Simulation summary

* zinc tin phosphide (110)/aluminum phosphide (110) heterointerface: HSE06 (remark: not checked against measurements) valence offset (film less substrate) 0.71 eV, conduction offset (film less substrate) 0.17 eV
* xenon(110) with a gadolinium oxide (110) overlayer: r2SCAN+rVV10 work of separation 0.19 J/m², shortest distance across 3.36 Å, interface dipole 0.14 eV
* NiAl(110) on TiSi(110) (FeB structure): r2SCAN+rVV10 work of separation 2.73 J/m², work of adhesion (at most twice the metal's surface energy) 2.73 J/m², contact angle 69 degrees, spacing 1.73 Å
* strontium zirconate/LaIn₀.₇₅Lu₀.₂₅O₃ heterostructure, (001) orientation, at the in-plane lattice constant of Ba₀.₅Pb₀.₅SnO₃: a dielectric-dependent hybrid+SOC hole barrier from the first layer into the second -0.787 eV, theoretical first layer's gap 5.927 eV, theoretical second layer's gap 5.188 eV
* LaZn(100) on a copper gallium oxide (01-12) substrate: r2SCAN+rVV10 with HSE06 band edges (remark: this method failed a lab check: a barrier's change between two metals on one substrate) electron barrier 0.55 eV, hole barrier 1.89 eV
* Zr2Ga on 6H-SiC(0001): r2SCAN interface energy 1.13 J/m²
* rhenium deposited on α-Ga₂O₃(0001): r2SCAN interface energy 2.20 J/m²
* AlAsP (P fraction 0.875)/AlGaP (Al fraction 0.5) heterostructure, (001) orientation, at the in-plane lattice constant of Al₀.₅Ga₀.₅P: HSE06+SOC electron barrier from the first layer into the second 0.312 eV, hole barrier from the first layer into the second -0.179 eV, theoretical first layer's gap 2.100 eV, theoretical second layer's gap 2.233 eV
* trititanium aluminide (0001) on a strontium telluride (100) substrate: r2SCAN+rVV10 with HSE06 band edges (remark: this method failed a lab check: a barrier's change between two metals on one substrate) electron barrier 0.31 eV, hole barrier 1.89 eV
* P21/m NbSe3(001) on F-43m SiGe(110): r2SCAN+rVV10 shortest distance across 2.32 Å, interface dipole 0.25 eV
* largely disordered Zr₃Rh on top of hafnium silicate: r2SCAN (remark: a learned potential made the glass; this method failed its lab check) effective work function 4.092 eV
* film of neodymium oxide on 4H-SiC: dielectric-dependent PBE0 (remark: a learned potential made the glass; 4f levels left out) theoretical insulator gap 4.953 eV
* crystalline Ta₃AlC₄ on top of alumina, interfacial oxygen 4.5 nm⁻²: r2SCAN (remark: a learned potential made the glass) work function of the parted electrode 4.892 eV
* dysprosium(0001) with an AlB2-type yttrium disilicide (10-11) overlayer: r2SCAN+rVV10 work of separation 2.33 J/m², shortest distance across 2.84 Å, contact potential 0.75 eV
* Si0.21875Ge0.78125/Si0.59375Ge0.40625 on Si0.96875Sn0.03125(001): HSE06+SOC electron barrier from the first layer into the second -0.150 eV, hole barrier from the first layer into the second 0.391 eV, theoretical first layer's gap 0.666 eV, theoretical second layer's gap 0.907 eV
* Os(0001) on WC-ended W2C(110) (ζ-Fe2N structure): r2SCAN+rVV10 work of separation 5.00 J/m², work of adhesion (at most twice the metal's surface energy) 5.00 J/m², contact angle 68 degrees, spacing 1.31 Å
* magnesium bismuthate (100) with a trimolybdenum silicide (100) overlayer: r2SCAN+rVV10 (remark: this method failed a lab check: work of separation) work of separation 4.99 J/m²
* titanium aluminide (101)/rock salt-type potassium chloride (001) interface: r2SCAN+rVV10 with HSE06 band edges electron barrier 1.78 eV
* YRh deposited on H-terminated diamond(100): r2SCAN with HSE06 band edges (remark: this method failed its lab check) electron barrier 3.64 eV, hole barrier 1.66 eV
* tin(100)–molybdenum ditelluride monolayer interface: r2SCAN+rVV10 with HSE06 band edges (remark: this method failed a lab check: a barrier's change between two contacts, against spectra) electron barrier 0.501 eV, hole barrier 0.875 eV
* film of Si₀.₈Ge₀.₂O₂ on gallium nitride: r2SCAN with hybrid band edges (remark: a learned potential made the glass) hole barrier 2.635 eV
* LuSi on AlN(0001): r2SCAN interface energy 1.88 J/m²
* RbNdS₂(0001) with a magnesium stannide (111) overlayer: r2SCAN+rVV10 work of separation 0.17 J/m², shortest distance across 3.74 Å, interface dipole 1.04 eV
* Ru₂Si deposited on indium phosphide (100): r2SCAN with HSE06 band edges (remark: this method failed a lab check: a barrier's change between two contacts on one III–V crystal; this method failed a lab check: a barrier's change between two nitrides or other such compounds on Si or Ge) electron barrier 0.39 eV, hole barrier 0.94 eV
* LaCuO₂(01-12) with a dysprosium(0001) overlayer: r2SCAN+rVV10 shortest distance across 2.13 Å, interface dipole 0.83 eV
* silver(110) with a ferroelectric orthorhombic hafnium oxide (110) overlayer: r2SCAN+rVV10 (remark: this method missed its lab check) static permittivity of the film's bulk crystal along the normal 20.6, electronic permittivity of the film's bulk crystal along the normal 4.78
* Pd₃Tl on top of hafnium oxide: r2SCAN (remark: a learned potential made the glass; this method failed a lab check: effective work function on HfO₂) effective work function 4.596 eV
* zinc germanium arsenide (100) with a nickel disilicide (110) overlayer: r2SCAN+rVV10 shortest distance across 2.29 Å, interface dipole 0.15 eV
* Li interstitial at the interface between GaAs and the Ge(001) substrate, areal density 1.55 × 10¹⁴ cm⁻²: r2SCAN energy relative to the main interface site (as an interstitial, in the interior of Ge) 0.11 eV, energy relative to the main interface site (as an interstitial, in the interface) 0.00 eV, energy relative to the main interface site (as an interstitial, in the interior of GaAs) 0.26 eV
* yttrium tantalate (001) with a dicalcium silicate (010) overlayer: r2SCAN+rVV10 work of separation 1.44 J/m², shortest distance across 2.20 Å, interface dipole -1.04 eV
* AlInAs₂(001) [zincblende (100)] with a bcc tungsten(110) overlayer: r2SCAN+rVV10 shortest distance across 2.51 Å, interface dipole 0.90 eV
* indium nitride (11-20)/barium calcium tungstate (001) heterointerface: r2SCAN+rVV10 with HSE06 band edges valence offset (film less substrate) 1.47 eV, conduction offset (film less substrate) -2.09 eV